Computed values

1. InAl3As3Sb (P3m1), (11-20) surface, 6.2 Å film: DFT-HSE06 valence band maximum below the vacuum level 5.59 eV
2. HgO₂Sr, slab model of the (112̄0) surface, about 12 Å thick, with Mg for the outermost Hg: optB88-vdW valence band maximum below the vacuum level 4.09 eV